Calculated properties

1. CsHg2F5 (Immm): r2SCAN shifted to the HSE06 gap threshold energy for direct absorption of 1 per micrometer 4.07 eV, calculated blueshift of the absorption onset from the bandgap 0.82 eV, threshold energy for direct absorption of 10 per micrometer 4.93 eV, 589 nm absorption coefficient due to k-conserving transitions 0.00 per μm, ideal solar cell efficiency η (thickness L = 0.5 μm, direct absorption) 0.0 %
2. C20H22Mo2N2O8 (P-1): r2SCAN+rVV10 cell volume per atom 9.6 Å3/atom
3. Sr3Te2Se (P-3m1): r2SCAN+rVV10 density-of-states mass of conduction electrons 0.94 m_e, conduction band effective density of states N_c at 300 K 2.3e+19 cm⁻³, spacing of the two lowest CBs 1.40 eV, hole effective mass m_h* 0.67 m_e, hole density-of-states effective mass 1.1 m_e, effective DOS N_v (T = 300 K) 2.8e+19 cm⁻³
4. BaLuCo4O7 (Cc): r2SCAN+U density-of-states mass of conduction electrons 17 m_e, conduction band effective density of states N_c at 300 K 1.8e+21 cm⁻³, energy separation to the next conduction band of the same spin 0.00 eV, hole effective mass m_h* 8.7 m_e, hole density-of-states effective mass 5.5 m_e, effective DOS N_v (T = 300 K) 3.2e+20 cm⁻³
5. FePd2Pt2 (I4/mmm): DFT (r2SCAN) average Bader volume of Fe 9.6 Å3, average Bader volume of Pd 14.8 Å3, average Bader volume of Pt 16.9 Å3
6. strontium orthogermanate (Sr2GeO4) (Fddd): DFT (r2SCAN) linear pressure coefficient of E_g 51.2 meV/GPa, calculated V(dE_g/dV) -4.37 eV, calculated V(∂E_g^dir/∂V) -4.25 eV, incompressibility K 85.3 GPa
7. NiCu6Au5 (Cmmm): DFT (r2SCAN) ρλ along the worst axis 11.9 ×10⁻¹⁶ Ω m²
8. TaW5 (Cmmm): DFT (r2SCAN) L* (CIELAB colour) 79, CIE 1976 a* coordinate 2, b* value 2, C* 3